DFT results

With HSE06 hybrid DFT, we obtain for RbCo2SnCl8 (space group R-3) a largest absolute integrated magnetization in any Co atomic sphere of 2.54 Bohr magnetons and a largest absolute integrated magnetization in any Sn atomic sphere of 0.25 Bohr magnetons.